Co₃Ni (No. 139), P = 2 GPa / PBEsol / magnetic moment per atom: 1.41 μB/atom
L12 FePd₃, ferromagnetic (110) planes stacked antiferromagnetically / r2SCAN / magnetic moment per atom: 0.00 μB/atom; vs experiment: FePd3 (Cu3Au type, Pm-3m): saturation moment per atom = 1 μB (approximate value)
MnFe₅CoGe (No. 10) / r2SCAN / magnetic moment per atom: 2.19 μB/atom
AmOCl (No. 129), uniaxial strain ∥ [110]: +1.5% / r2SCAN / magnetic moment per atom: 2.00 μB/atom
TaNbV₂Se₆ (No. 146) / HSE06 / magnetic moment per atom: 0.40 μB/atom
MgNiO₂ (No. 47) / PBEsol+SOC / magnetic moment per atom: 0.00 μB/atom
VS₂ (No. 194), using the NbS₂ cell parameters / rev-vdW-DF2 / magnetic moment per atom: 0.26 μB/atom
InMnOSe (P4/nmm) / BEEF-vdW / magnetic moment per atom: 0.96 μB/atom
NbCo₆Cu₅ (No. 65), using the NbCo₆Al₅ cell parameters / HSE06 / magnetic moment per atom: 0.94 μB/atom
CrMoSi2C4 (P3m1), on the lattice of NbMoSi2C4 / PBEsol / magnetic moment per atom: 0.19 μB/atom
Sr₂RuAlO₆ (No. 225) / WC (remark: not the ground state) / magnetic moment per atom: 0.25 μB/atom
IrRuO₃ (No. 221) / WC (remark: doubtful) / magnetic moment per atom: 0.00 μB/atom
IrNi₄Ag₃ (No. 156) / r2SCAN / magnetic moment per atom: 0.44 μB/atom
Fe5Al3 (Im-3m), +1% biaxial strain in the (001) plane / LDA / magnetic moment per atom: 0.52 μB/atom
TiVCr₂N₄ (No. 47) / r2SCAN / magnetic moment per atom: 0.88 μB/atom
MnAl (No. 221) / r2SCAN-L / magnetic moment per atom: 0.96 μB/atom
Mn₄Fe₃Ni (No. 115) / r2SCAN / magnetic moment per atom: 2.41 μB/atom
TiNb₂Mn₃ (No. 123) / LDA / magnetic moment per atom: 0.00 μB/atom
LiNdSe₂ (No. 166) / PBEsol / magnetic moment per atom: 0.75 μB/atom
Ti₄CrN₄ (No. 87) / rVV10 / magnetic moment per atom: 0.08 μB/atom
ScHfIrCo (No. 216) / HSE06 / magnetic moment per atom: 0.26 μB/atom
NiRhF₆ (No. 163) / HSE06 / magnetic moment per atom: 0.38 μB/atom
Mn₃Co₂PtNi₂ (No. 42), +1.2% (001) biaxial strain / HSEsol (remark: doubtful: the run may have ended in a false, metastable or unconverged electronic or spin state) / magnetic moment per atom: 0.00 μB/atom
C₄H₁₂Cl₂CoN₂₀ (No. 104) / PBEsol+SOC / magnetic moment per atom: 0.03 μB/atom
Sr₂CrNbO₆ (No. 225), FM / r2SCAN+SOC / magnetic moment per atom: 0.30 μB/atom
SrPtNi₄ (No. 187) / PBEsol / magnetic moment per atom: 0.24 μB/atom
RuAlO3 (R-3) / PBEsol / magnetic moment per atom: 0.20 μB/atom
RuNiPtIn (No. 216) / PBEsol / magnetic moment per atom: 0.37 μB/atom
RbFeI₃ (No. 194), up-down-up-down spin configuration / LDA / magnetic moment per atom: 0.00 μB/atom
MnAgIn₂Te₄ (No. 121) / r2SCAN / magnetic moment per atom: 0.52 μB/atom
Ca₂MnGe₂O₇ (No. 113) / PBE+U / magnetic moment per atom: 0.00 μB/atom
MnCoNbSi2 (I-4m2), on the lattice of MnCoZrSi2 / PBEsol / magnetic moment per atom: 0.32 μB/atom